With HSE06, we obtain for nitrogen incorporated in place of oxygen in an amorphous In-Zn-O network (In-to-Zn ratio of 2 to 1) (O site with original O–In bond lengths of 2.13, 2.17, 2.18 and 2.24 Å, EF at the CBM, referenced to ½N2 and ½O2) (remark: a learned potential made the glass; not checked against measurements, and a related check on crystals missed; a single hole may be bound too weakly; one site in one model) a formation energy at charge 0 of 4.83 eV.
With r2SCAN, we obtain for a Pd_Si center in diamond cubic Si [Fd-3m] (neutral charge state) (remark: rough, as its electronic state depends on the k-points) a Pd–Si distance to the 2 nearest Si neighbors of 2.34 Å and a distance from Pd to each of its 3rd to 4th closest Si neighbors of 2.36 Å.
With scalar-relativistic PBE0, we obtain for a two-atom system of uncharged H and W in free space (lowest-energy state found, classical scattering from the repulsive branch, as a function of c.m. collision energy) (remark: not checked against measurements) a MTCS at 100 eV of 1.19 Å², a MTCS at 300 eV of 0.582 Å², a MTCS at 1000 eV of 0.225 Å² and a MTCS at 3000 eV of 0.0834 Å².
With r2SCAN + Landauer transport, we obtain for the fcc Ir(111) / 11 atomic planes of N-terminated rock-salt TiN(111) / fcc Ir(111) junction (listed from the bottom up, matched at 16:13:16 surface cells, strained by up to 0.5%, each crystal's close-packed rows turned from the last one's by 14° then 14°, the two leads aligned) (remark: this method missed its lab check on sharp joins of pure metals; an idealized interface; a lower structure may exist) an AR of 2.67 fΩ m², a mean electron reflectivity of 83.4 % and an area-normalised Landauer conductance, G/A of 0.3126 ×10¹⁵ S/m².
With r2SCAN, we obtain for cleavage on the (110) plane of NbC [Fm-3m] (separated between two adjacent mixed Nb–C layers, originally 1.58 Å apart) (remark: not checked against measurements; r2SCAN probably overstates the clean faces' magnetism) an ideal work of separation W_sep to create two unrelaxed surfaces of 7.35 J m⁻², a peak tensile stress in unrelaxed cleavage of 48.3 GPa, an opening displacement at peak traction of 0.6 Å and a rigid W_sep per broken bond of 1.63 eV.
Calculations on Si-doped polar orthorhombic (Pca2_1) ZrO2 with Si on 3.12% of the cation sites and uncompensated vacancies on 3.12% of the O sites (zero stress, single Zr31SiO62 SQS cell, homogeneous polarization switching with polar and spacer layers interchanged) with r2SCAN+rVV10 yield a transition-state cell volume normalised by the number of cation sites of 33.74 Å^3 and a computed band gap (at the transition state) of 1.33 eV.
Calculations on wurtzite Al0.83Sc0.17N with La on 8.33% of the cation sites (stress-free, one quasi-random Al36Sc8La4N48 cell) with LDA (remark: the same calculation in r2SCAN+rVV10 missed its lab check) yield an ordinary component of the high-frequency dielectric tensor, E ⊥ c of 5.52 and an ε∞ parallel to c of 5.69.
Calculations on Te-alloyed polar Pca2₁ ZrO2 with Te on 12.5% of cation sites (σ = 0, Zr28Te4O64 SQS (one configuration), homogeneous P reversal through P4_2/nmc) with LDA (remark: not checked against measurements; the tetragonal structure is distorted) yield an energy barrier to polarisation reversal, ΔEb of 68.2 meV per formula unit, an energy difference between the reversed and initial states at fixed dopant positions of 1.4 meV per formula unit and a ferroelectric polarization Ps along c, half of the total reversal 2P_s of 47.1 μC/cm².
With rev-vdW-DF2, we obtain for SiHF(ads) → SiF(ads) + H(ads) on Si-terminated CoSi2(111) (remark: this method missed its lab check) an activation energy from the adsorbed reactant of 0.96 eV.
Calculations on an ordered monolayer of the carboxylic acid C3H6O2 (R-COOH → RCOO* + H*, R = ethyl, H* on a surface anion) on bare (-111)-oriented monoclinic ZrO2 surface (4.51 × 10¹⁴ molecules/cm², 2 per cell) with optB88-vdW on rev-vdW-DF2 geometries (remark: not checked against measurements) yield a ΔE_rxn per molecule (vs uncoated surface + gas, negative if favourable) of -2.15 eV.
With ωB97X-D3(BJ), we obtain for the product complex of the gas-phase protolysis Ir(C2H4)2Cp + HI → Ir(C2H4)2I + CpH (singlet spin state) a molar entropy at 298 K and 1 bar referenced to the isolated reactants of -164.1 J/(mol K) and a net Hirshfeld charge on the first reactant moiety of 0.22 e.
Calculations on MoF6 adsorbed on a full inhibitor layer of butylphosphonic acid (bound by BuPO3H2 + OH* → PC4H10O3* + H2O; 3.4 per nm²) on amorphous SiO2 with 4.1×10¹⁴ OH/cm² (A = 1.45 nm² per cell) with transition-state theory on rev-vdW-DF2//r2SCAN+rVV10 (remark: not checked against measurements; one patch of a glass that a learned potential made; the slab has a lower form; with estimated vibrations) yield a log10(k_des/s⁻¹) for molecular desorption at 250 °C of 13.0.
Calculations on the reaction MoO2Cl2 → MoO2Cl* + Cl* (dissociative adsorption) on clean GaN(10-10) (A = 0.99 nm² per surface cell) with r2SCAN+rVV10 (remark: this method missed its lab check on barriers; a higher saddle may lie on the way; the saddle covers only a later part of the step; the saddle may be that of another motion) yield a barrier height with respect to the start of the path of 0.50 eV, an apparent activation energy (TS relative to the separated reactants) of -3.10 eV and a reverse barrier of 0.44 eV.
Calculations on LiTaO3 [R3c] (LiNbO3 prototype, fully relaxed shear in the (01-12)[0-111] slip system) with r2SCAN yield a Ta-O bond length (most elongated bond of this type) under a shear strain of 0% of 2.068 Å, a Ta-O bond length (most elongated bond of this type) under a shear strain of 1.4% of 2.073 Å, a Ta-O bond length (most elongated bond of this type) under a shear strain of 3.5% of 2.084 Å, a Ta-O bond length (most elongated bond of this type) under a shear strain of 7% of 2.108 Å, a Ta-O bond length (most elongated bond of this type) under a shear strain of 10.5% of 2.152 Å and a Ta-O bond length (most elongated bond of this type) under a shear strain of 14% of 2.221 Å.
With r2SCAN on r2SCAN+rVV10 geometries, we obtain for an N atom (bonded to 2 H and C, and to Ga of the surface; donating an H bond to O) of intact adsorbed aniline on amorphous InGaZnO4 with 6.9 OH per nm² (coverage 0.86 per nm²) (remark: one small patch, and a learned potential made the glass; the surface is metastable, as it has a lower form) a ground-state partial charge on N from Bader analysis of -1.30 e, a Bader charge of N with the core hole (hole charge included) of -1.28 e and a core-hole-induced increase in the adsorbate's Bader electron count (overestimates CT) of 0.17.
Calculations on the reaction Hf(N(CH3)2)2N* → Hf(N(CH3)2)N* + N(CH3)2* on Hf/N-terminated HfN(100) with rev-vdW-DF2 (remark: this method missed its lab check; the saddle has no imaginary mode on a rigid slab; the program warned about an electronic state) yield an activation energy from the adsorbed reactant of 1.40 eV.
Calculations on the intermediate species in Ta–O bond rupture via HCl attack on TaO(OH)2-OTaO(OH)2 (a molecular model of Ta2O5) in aqueous medium (3 further explicit waters, etchant at 1 mol/L, its parts already together, a path on which the metal first binds the new group; at this point: with the bond whole and a new group other than water on the metal) with ωB97M-V/SMD//B3LYP-D4 yield a Ta–O(leaving group) Wiberg bond index of 0.46, an IAO partial charge of the central Ta of 1.83 e, a charge of the departing O atom in the intrinsic atomic orbital basis of -0.81 e and a Ta-Cl Wiberg bond order (new bond) of 0.60.
With RPBE at r2SCAN's lattice, we obtain for a nearest-neighbor V_Y–Si_Y pair in C-type Y2O3 (charge -2, C1 symmetry, local vibrational mode: the 2nd highest of 4, mainly a stretch of O-Si) (remark: its lab check passed, but had no case like this) a harmonic wavenumber ν̃ of 752 1/cm.
Calculations on the gas-phase dissociative ionization e⁻ + MoCl2(CO)2 → MoCl(CO)2 + Cl⁺ + 2 e⁻ with CCSD(T)//ωB97X-D3(BJ) (remark: not checked against measurements; a ground state's spin is unsure) yield a thermochemical onset at 0 K of 16.86 eV.
With r2SCAN on r2SCAN+rVV10 geometries, we obtain for a free-standing (110) film of 4 cation layers cut from rutile (P42/mnm) TiO2 (2×1 cell, with 5 H2O taken up on each face per 38 Å² cell) (remark: not checked against measurements; some molecules are loosely bound and turn easily; sensitive to the arrangement of H) an unsigned vacuum potential jump ΔV_vac between opposite faces of 0.00 eV.
With LAK + Landauer transport, we obtain for the C54 TiSi2(001)/TiSi2(001) interface with 3.4 Cl atoms/nm² (close-packed rows parallel across the stack, lowermost layer listed first, axes a, b, c in order of increasing length) (remark: the same calculation in r2SCAN missed its lab check on sharp joins of pure metals; an idealized interface) an AR of 2.02 fΩ m², a mean electron reflectivity of 52.3 % and an area-normalised Landauer conductance, G/A of 0.2589 ×10¹⁵ S/m².
With PBEsol, we obtain for the band of the O-H stretch of hydrogen-bonded OH bonded to two Al (the lower in wavenumber of 2 such; one mode per cell) at the reacting site after the step O-H* + SiMe3(NMe2) → O-SiMe3* + HNMe2 on hydroxylated α-Al2O3(0001) surface with 15.3 bridging OH groups per nm² (in-plane cell area of 1.4 nm²) (remark: the product may have lower forms) a mean length of the bonds involved in the stretch of 0.980 Å.
Calculations on a Nb_C center in 4H-SiC (RTA solution at 300 K, 4H lattice with 1·10²⁰ cm⁻³ Nb_C(k) centers, off-site geometry, q = +2, 1 unpaired electron each, ignoring phonon scattering by electrons and holes) with HSE06 (partly with r2SCAN force constants) + T-matrix and Boltzmann transport (remark: the same calculation in r2SCAN missed its lab check on dopants that give free carriers; the defect's scattering is probably a little low; leaves out scattering by the defect's spin or reorientation; from a small supercell, whose images affect the defect strongly) yield a vibrational frequency below which modes carry 50% of the phonon heat flux of 2.1 THz and a cutoff phonon mean free path for 50% accumulation of κ_lat of 2400 nm.
Calculations on Sc(OH)2(H2O)4⁺ (aq) (octahedral coordination, spin singlet) with B3LYP-D4/C-PCM with no outer waters (remark: a structure keeps a stray imaginary mode) yield a harmonic wavenumber of the highest-frequency mode of 3842 1/cm.
With rev-vdW-DF2, we obtain for the BHCl2 adsorbate on Rh(111) a closest Cl(ads)–Rh(surf) contact of 2.47 Å, a closest B(ads)–Rh(surf) contact of 2.12 Å, a closest H(ads)–Rh(surf) contact of 1.69 Å, an adsorbate Cl–B bond length of 1.89 Å and an adsorbate B–H bond length of 1.40 Å.
With RPBE//rev-vdW-DF2, we obtain for the (2 1 3) surface plane of NbAl3 [I4/mmm] (outer planes as cut: Nb/Al/Al/Al at depths of 0.0/0.4/0.7/1.1 Å, axes: 3.8 × 3.8 × 8.6 Å) (remark: not checked against measurements) a surface energy per unit area (at mid-range chemical potentials) of 2.24 J m⁻².
With binary-encounter-Bethe (BEB) theory on Hartree-Fock orbitals with an ωB97M-V threshold, we obtain for gaseous Sb(CF3) (name: (trifluoromethyl)antimony) (remark: not checked against measurements) a total electron impact ionisation cross-section at 10 eV of 0.285 Å², a total electron impact ionisation cross-section at 12 eV of 0.869 Å², a total electron impact ionisation cross-section at 15 eV of 1.78 Å², a total electron impact ionisation cross-section at 20 eV of 3.06 Å², a total electron impact ionisation cross-section at 30 eV of 5.41 Å² and a total electron impact ionisation cross-section at 50 eV of 7.54 Å².
With B2GP-PLYP-D3(BJ)//ωB97X-D3(BJ), we obtain for gaseous Nb(NtBu)(OH)2 (name: (tert-butylimido)dihydroxoniobium) (remark: not checked against measurements) an IE_v of 7.00 eV, a first adiabatic ionization energy of 6.61 eV, a vertical electron affinity of 0.59 eV, an adiabatic electron affinity Eea of 0.73 eV and an anion VDE of 0.76 eV.
Calculations on Ta substituting for Si at the (112)[1-10] symmetric tilt grain boundary in C11b MoSi2 (one solute atom per 0.82 nm²) with RPBE (remark: not checked against measurements) yield a Rice-Wang change in work of separation per solute atom, solute at its most stable site on either fracture surface (negative if embrittling) of 0.34 eV.
With ωB97M-V//ωB97X-D3(BJ), we obtain for the gas-phase dissociative electron attachment e⁻ + Te(iPr)Cl → Te(iPr)⁻ + Cl (remark: not checked against measurements) a thermochemical onset at 0 K of 0.95 eV.
Calculations on interstitially incorporated C close to where the SiO2 film meets the 4H-SiC(1-100) substrate (0.9 Å into the 4H-SiC from interface 1, bonded to 3 C at charge +2, bonded to 3 C + 1 Si at charge -4) with HSE06 (remark: one site in one model; includes a wider rearrangement of the stack; the defect moves or rebonds away from this site; not converged with the cell's size; an unsure charge correction; this method missed its lab check; includes rebonding) yield a configuration-coordinate difference ΔQ between the 0 and -2 charge states of 11.6 amu^½ Å.
With ωB97M-V//ωB97X-D3(BJ), we obtain for the gas-phase dissociative ionization e⁻ + IrCp(C2H4)(CO) → IrCp(C2H4)⁺ + CO + 2 e⁻ (remark: not checked against measurements; far from the other functionals) a thermochemical onset at 0 K of 9.30 eV.